Simulation summary

HSE06+D3 gives Au2O(SeO3)2 in Pba2 an E_form of -0.3 eV/atom.
r2SCAN gives a (101̄0)-oriented surface of Mg₂PtGa in P6₃/mmc a surface formation energy of 1.2 J/m2.
r2SCAN gives a (110)-oriented surface of NdPtGe in I4₁md a surface formation energy of 1.1 J/m2.
r2SCAN gives LiNbN₂ in Pnma a theoretical density of 4.50 g cm⁻³, a decomposition energy ΔE_d (compound minus competing phases) of -47 meV atom⁻¹ and a crystal binding energy relative to isolated atoms of 5.54 eV/atom.
PBEsol predicts that a (013)-oriented surface of TiRhAs in Pnma has a surface formation energy of 1.9 J/m2.
r2SCAN predicts that ordered MgSn₀.₅Si₀.₅P₂ in I4̄ has a mean atomic volume of 23 Å³/atom.
r2SCAN predicts that a (211)-oriented surface of SrLaZnRuO₆ in F4̄3m (remark: perhaps lowered by a distortion) has a surface formation energy of 1.2 J/m2.
r2SCAN gives a (001)-oriented surface of Cu₂HgGeTeS₃ in Cm a surface formation energy of 0.3 J/m2.
r²SCAN+rVV10 predicts that Pb7SeBr12 in R-3 has a net magnetic moment μ of 0.0 μ_B/atom.
Experimentally, SrAl4O7 (C2/c) has an optical gap of 5.11 eV (powder, doped with 15% Dy3+, combustion synthesis, UV absorption). Experimentally, SrAl4O7 (β, orthorhombic, Cmme) has a density of 4.84 g/cm³ (single crystal, X-ray density, phase prepared at high pressure). HSE06 predicts that SrAl₄O₇ in C2/c has a calculated minimum direct band gap of 5.55 eV, a calculated E_g (with SOC) of 5.55 eV, a theoretical density of 3.25 g cm⁻³ and a decomposition energy ΔE_d (compound minus competing phases) of 1 meV atom⁻¹.
r2SCAN gives Sc₃Fe₇B₂ in R3̄m a theoretical density of 5.96 g cm⁻³, a decomposition energy ΔE_d (compound minus competing phases) of 49 meV atom⁻¹, a crystal binding energy relative to isolated atoms of 5.02 eV/atom and a density of states at the Fermi level of 0.37 per eV per atom.
r²SCANh gives ZnBeTe₂ in I4̄2d a net magnetic moment μ of 0.0 μ_B/atom.
r2SCAN predicts that 9R-BaMnO₃ has a bulk modulus K of 121 GPa.
r²SCAN+rVV10 predicts that La3MgO in Pm-3m has a shear modulus G of 35 GPa and a Young's modulus of 89 GPa.
r2SCAN predicts that BaSn3O4 in R3m has a theoretical density of 5.63 g cm⁻³, a decomposition energy ΔE_d (compound minus competing phases) of 190 meV atom⁻¹ and a crystal binding energy relative to isolated atoms of 4.60 eV/atom.
r2SCAN gives LiPd₆Te in I4/mmm an E_form of -0.3 eV/atom.